Calculated properties

r2SCAN+rVV10 predicts that antifluorite Li2O (111) with a rock-salt LiF (100) overlayer has a work of separation of 0.527 J/m², a shortest distance across of 1.96 Å and an interface dipole of 0.265 eV.
r2SCAN+rVV10 gives palmierite-type Sr3V2O8 (0001) with a fcc Ag (111) overlayer (remark: this method failed a lab check: work of separation) a work of separation of 0.555 J/m².
r2SCAN+rVV10 gives orthorhombic Si2N2O (110) with a TiO2 (110) (P42/mnm) overlayer a work of separation of 1.50 J/m², a shortest distance across of 1.65 Å and an interface dipole of -1.02 eV.
r2SCAN+rVV10 gives bcc V (100) with a fcc Au (111) overlayer, fit 4 a work of separation of 3.88 J/m², a shortest distance across of 2.64 Å and a contact potential of 1.39 eV.